Simulation summary

With HSE03, we obtain for Ti2Si3C5 (space group P3m1) (+0.8% uniaxial strain along [1-100]) a theoretical direct gap E_g,dir of 1.649 eV.